{"compound": "scheelite-type MoCaO4", "space_group": "I41/a, #88", "system": "hydrogen substituting for oxygen (HO), 1 in 16", "method": "PBEsol+DMFT", "long-time d-shell moment in the paramagnet (maximum over sites) [Bohr magnetons]": 0.886, "largest instantaneous d-shell magnetic moment [Bohr magnetons]": 1.696}
{"compound": "K5RbAs2", "space_group": "P3m1, #156", "system": "(11-20) slab, 14.4 Å film", "method": "HSE06", "computed band gap [eV]": 0.3}
{"compound": "Nb2PbLi5O8", "space_group": "P2, #3", "system": "close pair", "method": "r2SCAN", "lattice parameter a [angstrom]": 6.467, "unit-cell parameter b [angstrom]": 6.084, "lattice parameter c [angstrom]": 9.206}
{"compound": "CdSnGe2O6", "space_group": "C2/c", "system": "(001) surface, 7.9 Å film", "method": "HISS", "computed Eg (direct) [eV]": 2.866}